Within BEEF-vdW on rescaled rev-vdW-DF2 geometries, subsurface F interstitial in Cu(100) (F coverage 5.1 atoms/nm² (3 per cell), most weakly bound atom at its most stable site 2.15–4.3 Å below the surface, the rest staying adsorbed) (remark: the same calculation in rev-vdW-DF2 missed its lab check on pure metals; metastable, as a structure with another adatom moved lies lower) is found to have an energy difference ΔE with respect to F at the surface adsorption site of 2.64 eV.